Calculated properties

r2SCAN+rVV10//rev-vdW-DF2 run on decomposition of surface-bound AlHCl to surface-bound AlCl and hydrogen adatom on Ni(111) (remark: the same calculation in rev-vdW-DF2 missed its lab check; the saddle is mainly another motion than the bond's breaking) finished: Ea from the adsorbed reactant = 0.25 eV
DFT-PBEsol run on grain boundary diffusion of Sb along the Σ5 (310)[001] symmetric tilt grain boundary in fcc Cu (remark: the same calculation in r2SCAN missed its lab check; may depend on the cell's width) finished: change in diffusion activation energy from bulk to boundary (direction of lowest activation energy) = -0.33 eV, ΔQ + E_seg for the direction of lowest activation energy, with ΔQ = Qgb − Q_bulk = -1.36 eV
DFT (r2SCAN) run on TaN (No. 187), WC-type phase, preloaded to 2 GPa in hydrostatic tension, then stretched along [2-1-10], other stresses kept at their preload values, stress and strain measured from the preloaded state finished: transverse strain ε⊥ orthogonal to [0001] and the load under an applied tensile strain of 30% = -10.7 %
LAK on r2SCAN geometries run on amorphous Ga2O3, O atom (bonded to 3 Ga; 3.37 Å from the defect) at an O vacancy (charge +2; the missing O was bonded to 3 Ga; nearest metals Ga at 2.6 Å, Ga at 2.8 Å, Ga at 2.8 Å, Ga at 3.0 Å and Ga at 3.2 Å) (remark: such values missed their lab check; a learned potential made the glass) finished: ¹⁷O quadrupole coupling constant (C_Q) = 3.22 MHz
PBE0-D3(BJ)//ωB97X-D3(BJ) run on gas-phase dissociative ionization e⁻ + ZnCl2(thf) → ZnCl(thf) + Cl⁺ + 2 e⁻, thf: tetrahydrofuran (remark: not checked against measurements) finished: reaction threshold energy from thermochemistry at 0 K = 17.56 eV
DFT (r2SCAN) run on Co substituting for Al at the Σ3 (111)[1-10] symmetric tilt grain boundary in RhAl with the CsCl structure, 0.61 nm² per solute atom (remark: not checked against measurements) finished: E_seg,min (from a substitutional site in bulk RhAl, negative if bound) = -0.26 eV
HSE06 on r2SCAN geometries run on low-density a-InGaZnO4 (ρ = 5.24 g/cm³), O atom (bonded to 2 Ga and 1 Zn; 2.47 Å from the defect) at interstitial H (charge +1; as a hydroxyl; nearest metals Ga at 2.3 Å, Zn at 2.6 Å, In at 2.6 Å, Zn at 3.1 Å and Zn at 3.4 Å) (remark: such values missed their lab check; a learned potential made the glass) finished: ¹⁷O quadrupole coupling constant (C_Q) = 4.15 MHz
optB88-vdW//rev-vdW-DF2 run on dissociation of adsorbed MoOF into adsorbed MoF and O on O-precovered Mo(110) (6.2 O atoms per nm²), in-plane cell area 1.12 nm² (remark: the same calculation in rev-vdW-DF2 missed its lab check on clean surfaces' barriers; the layer rearranges into a higher form than its reference, and a lower one may exist) finished: Ea from the adsorbed reactant = 0.69 eV, ΔETS relative to the clean surface (gas-phase reference for both) = 0.91 eV